HSE06 hybrid DFT predicts that Sc3BSe6 (space group Cmc21) has a calculated least direct gap of 1.91 eV and a calculated band gap with spin-orbit coupling of 1.85 eV.